First-principles data

[ωB97X-D3(BJ)] product adduct in the gas-phase ligand-exchange reaction of WH3(O)Cl with AlH3 to give WH4(O) and AlH2Cl, in the singlet electronic state: scissile W–Cl bond distance = 4.07 Å, W-Cl Mayer bond order (bond broken by the reaction) = 0.00, scissile Al–H bond distance = 4.21 Å, Al-H Mayer bond order (bond broken by the reaction) = 0.00, separation of the tungsten and hydrogen atoms between which the reaction forms a bond = 1.70 Å, bond order (Mayer) of the W–H bond formed on going from reactants to products = 0.91
[ωB97X-D3(BJ)] reactant-side complex (gas-phase protolysis, W(OH)3Cl2 + H2O → W(OH)4Cl + HCl), S = 1/2: scissile W–Cl bond distance = 2.32 Å, W-Cl Mayer bond order (bond broken by the reaction) = 1.02, scissile H–O bond distance = 0.97 Å, H-O Mayer bond order (bond broken by the reaction) = 0.95, separation of the tungsten and oxygen atoms between which the reaction forms a bond = 2.34 Å, bond order (Mayer) of the W–O bond formed on going from reactants to products = 0.32
[ωB97X-D3(BJ)] the gas-phase protolysis WOCl2I2 + HI → WOClI3 + HCl: W–Cl bond distance (reacting bond, first reactant) = 2.28 Å, BO_Mayer(W–Cl) of the reacting bond in reactant 1 = 1.10, Hirshfeld stockholder charge of the first reactant's tungsten atom = 0.58 e, H–I interatomic distance for the bond undergoing reaction in the second reactant = 1.61 Å, second-reactant Mayer bond order for the H–I bond that undergoes reaction = 0.99
[ωB97X-D3(BJ)] reactant-side complex (gas-phase protolysis, W(OH)2Cl4 + H2O → W(OH)3Cl3 + HCl), in the singlet electronic state: scissile W–Cl bond distance = 2.39 Å, W-Cl Mayer bond order (bond broken by the reaction) = 0.89, scissile H–O bond distance = 0.97 Å, H-O Mayer bond order (bond broken by the reaction) = 0.97, separation of the tungsten and oxygen atoms between which the reaction forms a bond = 3.79 Å, bond order (Mayer) of the W–O bond formed on going from reactants to products = 0.03
[ωB97X-V] reactant adduct in the vapor-phase ligand-exchange step WH3(O)Cl + BH3 → WH4(O) + BH2Cl, in the singlet electronic state: scissile W–Cl bond distance = 2.32 Å, W-Cl Mayer bond order (bond broken by the reaction) = 1.05, scissile B–H bond distance = 1.26 Å, B-H Mayer bond order (bond broken by the reaction) = 0.72, separation of the tungsten and hydrogen atoms between which the reaction forms a bond = 2.08 Å, bond order (Mayer) of the W–H bond formed on going from reactants to products = 0.22